First-principles data

According to r2SCAN+SOC, the (10-10) facet of tantalum molybdenum silicide TaMoSi (P-62m, No. 189) (slab thickness = 17.9 Å) has a WF of 4.48 eV.
According to HSE06, SrPd2Zn intermetallic (C2/m, No. 12) has a density of states within about 0.4 eV of the Fermi energy of 0.276 states/eV per atom.
At the r2SCAN level, a neutral Mo vacancy (site 1 of 5) in ordered W0.5Mo2.5Ir2Pt (Pmm2, No. 25) (48-atom host supercell, chemical potentials taken from the elemental phases) shows an E_f of 2.57 eV.
At the LDA level, a Mg-on-Mo substitution in gamma-MoC (1-in-18 replacement) shows a density of states within about 0.4 eV of the Fermi energy of 0.337 states/eV per atom.
At the r2SCAN level, the (10-10) facet of Ru2RhAl3 intermetallic (P-3m1, No. 164) (slab thickness = 10.9 Å) shows a γ_surf of 2.82 J m⁻².
At the rMS-RPBEl level, a La-on-Ba substitution (9-fold site) in Ba2CaAu intermetallic (P4mm, No. 99) (1-in-16 replacement) shows a density of states within about 0.4 eV of the Fermi energy of 1.002 states/eV per atom.
At the HSE06 level, Ir3Co4 intermetallic (P-1, No. 2) (remark: doubtful: the cells may be in different spin or electronic states, so their differences needn't come from the stated change) shows a net magnetic moment μ of 1.26 Bohr magnetons per atom.
According to r2SCAN, a thin (100)-oriented layer of zirconium sulfide ZrS (~9 Å thick, outermost S replaced by Te) has a WF of 3.74 eV.
At the HSE06 level, a neutral Cd vacancy (site 2 of 2) in Cd2HgSe3 (R3) (24-atom cell) (remark: doubtful) shows a calculated largest spacing between adjacent energy levels near the Fermi level of 0.849 eV, a net μ_spin per cell of 0.250 μ_B and a largest local spin magnetic moment μ_spin of 0.035 μ_B.
According to r2SCAN, the (010) facet of rubidium palladium oxide Rb2PdO2 (Immm, No. 71) (slab thickness = 6.1 Å) has a valence band maximum below the vacuum level of 1.03 eV.
At the rVV10 level, Cl substituting for S (site 7 of 7) in Sn2Pt2S7Se (Pm) (1 in 14) shows a net μ_spin per cell of 1 μ_B and a largest local spin magnetic moment μ_spin of 0.363 μ_B.
At the r2SCAN level, a neutral Ga vacancy in AgGaTe2 (R3m) (28-atom cell) shows a density of states within about 0.4 eV of the Fermi energy of 0.338 states/eV per atom.
According to HSE06, a Zn-on-Cu substitution in NiCuAl2 intermetallic (Fm-3m, No. 225) (1-in-8 replacement) (remark: doubtful: it includes the strain energy of another functional's geometry) has a ΔE_sub of 0.97 eV.
According to MS-B86bl, Zr3PtRhPdAlIn2 (Pm, No. 6) (remark: doubtful: the cell and its end members may not have kept one structure) has a mixing enthalpy with respect to Amm2 Zr3Rh2PdAlIn2 and Amm2 Zr3Pt2PdAlIn2 of -7.065 meV atom⁻¹.
Experiment gives undoped CuTa2O6 (phase not stated) a band gap of 2.4 eV. At the N12 level, Ag substituting for Cu in CuTa2O6 (Imm2) (1 in 4) (remark: doubtful: the moment doesn't fit the electron count, so bands are partly filled on this k-mesh) shows a calculated largest spacing between adjacent energy levels near the Fermi level of 1.932 eV and a calculated HOMO-LUMO gap of 0.000 eV.
According to PBEsol, a Ni-on-Cu substitution (site 1 of 2) in Ti8MnCu3 intermetallic (P4/mmm, No. 123) (1-in-12 replacement) has a density of states within about 0.4 eV of the Fermi energy of 1.002 states/eV per atom.
At the PBEsol level, the (110) surface of MgAg2Zn (Fm-3m) (4.5 Å film) shows a γ_surf of 0.95 J m⁻².
At the HSE06 level, a neutral Ti vacancy (site 1 of 2) in Ti4AlC2S (P-6m2) (32-atom cell) shows a density of states within about 0.4 eV of the Fermi energy of 0.286 states/eV per atom.
At the DD-r2SCANH level, the francium silver copper selenide FrAg2CuSe2 (C2/m, No. 12) shows a calculated largest spacing between adjacent energy levels near the Fermi level of 3.427 eV and a calculated HOMO-LUMO gap of 3.427 eV.
According to HSE06, a neutral Sn vacancy (next to 3 Ge and 1 Sn) in Sn3Ge7Si2 (C2, No. 5) (cell size N_atoms = 36) has a density of states within about 0.4 eV of the Fermi energy of 0.143 states/eV per atom.
According to PBEsol, the (100) facet of Sc5Co intermetallic (C2/m, No. 12) (slab thickness = 5.1 Å) has a γ_surf of 1.19 J m⁻².
At the r2SCAN level, the (100) facet of Co3Ni8 intermetallic (C2/m, No. 12) (slab thickness = 7.5 Å) shows a density of states within about 0.2 eV of the Fermi energy of 1.035 states/eV per atom, a spin polarisation of the electronic states near the Fermi level of -69.72 % and a largest local spin magnetic moment μ_spin of 2.102 μ_B.
At the HSE06 level, HfNi2Ga intermetallic (Fm-3m, No. 225) (remark: doubtful: it includes the strain energy of another functional's geometry) shows a formation energy of -0.61 eV atom⁻¹.
At the MACE-MPA-0 (machine-learned potential) level, Al2BAs3 (I-4m2, No. 119) shows a volume of 20.1 Å3/atom.